| Crystal | Case | Functional | Remark | 0 K thermochemical threshold energy [eV] |
|---|---|---|---|---|
| dissociative electron capture by gaseous RuH₃ to give RuH₂⁻ and atomic hydrogen | - | PBE0-D3(BJ)//ωB97X-D3(BJ) | not checked against measurements | 1.55 |
| loss of neutral SiH₃ on electron ionization of gas-phase Co(SiH₃) to leave Co⁺ and 2 free electrons | - | ωB97M-V//ωB97X-D3(BJ) | not checked against measurements | 9.92 |
| ion-pair production in the gas phase (e + WCl₄ → WCl₃⁺ + Cl⁻ + e) | - | B2GP-PLYP-D3(BJ)//ωB97X-D3(BJ) | not checked against measurements; a ground state's spin is unsure | 8.54 |
| the gas-phase dissociative electron attachment e⁻ + Cp → C5H4⁻ (SMILES [C]1C=CC=C1) + H | parent molecule: cyclopentadienyl radical | PBE0-D3(BJ)//ωB97X-D3(BJ) | not checked against measurements | 3.02 |
| gas-phase dissociative ionization e⁻ + BMe2(NCO) → BMe2 + NCO⁺ + 2 e⁻ | - | B2GP-PLYP-D3(BJ)//ωB97X-D3(BJ) | not checked against measurements | 17.64 |
| ion-pair production in the gas phase (e + SnH₃(SH) → SnH₂(SH)⁺ + H⁻ + e) | - | ωB97M-V//ωB97X-D3(BJ) | not checked against measurements | 9.61 |
| dissociative electron capture by gaseous GeCl(OH)₂ to give Ge(OH)₂⁻ and atomic chlorine | - | B2GP-PLYP-D3(BJ)//ωB97X-D3(BJ) | not checked against measurements | 1.77 |
| gas-phase dissociative electron attachment e⁻ + PO(OMe)2 → P(OMe)2 + O⁻ | - | ωB97M-V//ωB97X-D3(BJ) | not checked against measurements | 3.86 |
| gas-phase dissociative ionization e⁻ + SnMe → Sn + CH3⁺ + 2 e⁻ | - | B2GP-PLYP-D3(BJ)//ωB97X-D3(BJ) | not checked against measurements; an atom's spin-orbit lowering may be too small | 11.98 |
| gas-phase dissociative electron attachment e⁻ + LaCl2(NEtMe) → LaCl2⁻ + NEtMe | - | ωB97M-V//ωB97X-D3(BJ) | not checked against measurements | 2.56 |
| gas-phase dissociative electron attachment e⁻ + RhMeF → RhMe + F⁻ | - | CCSD(T)//ωB97X-D3(BJ) | not checked against measurements; a ground state's spin is unsure | 0.50 |
| the gas-phase dissociative electron attachment e⁻ + CoOCl → CoCl + O⁻ | - | PBE0-D3(BJ)//ωB97X-D3(BJ) | not checked against measurements | 2.78 |